Calculated properties

| crystal | space group | case | functional | remark | result |
|---|---|---|---|---|---|
| B5P2AsSb2 | P1 | P1 order with 44% unlike pairs | LDA | doubtful: it includes the strain energy of another functional's geometry | energy relative to the C2 order 7.801 meV/atom |
| GaCdZnLiSe4 | I-4 | +2.25% biaxial strain in the (110) plane, other dimensions held | r2SCAN | - | hole mass (harmonic mean over directions) 0.402 m_e; energy relative to the unstrained cell 8.469 meV/atom; mean in-plane stress, positive in tension 2.321 GPa |
| MgAg2SiO4 | I-4 | at 6 GPa | DD-RSH-CAM | - | calculated smallest direct gap 4.305 eV |
| Ga2Sb4N3P3 | P3m1 | - | r2SCAN+SOC | - | calculated band gap 0.00 eV |
| LiPt5 | P4/mmm | - | PBEsol | - | formation energy -0.13 eV/atom |
| La2Mo2C3 | C2/m | +3% biaxial strain in the (100) plane | r2SCAN | doubtful: the average over energy may be far from the value at the Fermi level itself, and can even change the other way | density of states within about 0.2 eV of the Fermi level 0.414 states/eV per atom |
| Ru8Ga | I4/mmm | - | r2SCAN+rVV10 | - | volume 13.6 Å³/atom |
| Rh8Ge | I4/mmm | -3% biaxial strain in the (110) plane | r2SCAN | - | strain normal to the (110) plane 4.030 % |